DFT results

hybrid DFT (HSE06) predicts that monoclinic C8H14O6 [P21] has a calculated Eg of 5.83 eV.
hybrid DFT (HSE06) predicts that Li2AgVCl6 [R3] has a calculated Eg of 2.64 eV.
hybrid DFT (HSE06) gives Ca2In2O5 [Ima2] a calculated Eg of 2.38 eV.
hybrid DFT (HSE06) gives Y3SiTe2 [C2/c] a calculated Eg of 0.00 eV.
hybrid DFT (HSE06) gives monoclinic RhSe4 [P21/c] a calculated Eg of 0.00 eV.
hybrid DFT (HSE06) gives C18H26K2N2O4S4 [P-1] a calculated Eg of 3.85 eV.
hybrid DFT (HSE06) predicts that HoPtSb [F-43m] (remark: 4f levels left out) has a calculated Eg of 0.73 eV.
hybrid DFT (HSE06) predicts that CeRhSi [Pnma] has a calculated Eg of 0.28 eV.
hybrid DFT (HSE06) gives trigonal InO6PuSr [P-31c] a calculated Eg of 3.04 eV.
hybrid DFT (HSE06) gives trigonal InTe2Ti [P-3m1] a calculated Eg of 0.00 eV.
r2SCAN+rVV10 predicts that monoclinic CdKSbSe3 [P21/m] has a calculated Eg of 1.47 eV.
hybrid DFT (HSE06) predicts that trigonal Ce2RaS3 [P-3m1] has a calculated Eg of 0.00 eV.
hybrid DFT (HSE06) predicts that rhombohedral Br6RbTl2U [R3] has a calculated Eg of 3.06 eV.
hybrid DFT (HSE06) gives cubic InIrRuZr [F-43m] a calculated Eg of 0.00 eV.
hybrid DFT (HSE06) predicts that rhombohedral BiBO3 (bismuth orthoborate) [R-3c] has a calculated Eg of 3.71 eV.
hybrid DFT (HSE06) gives monoclinic Co3FeO8 [Cc] a calculated Eg of 1.02 eV.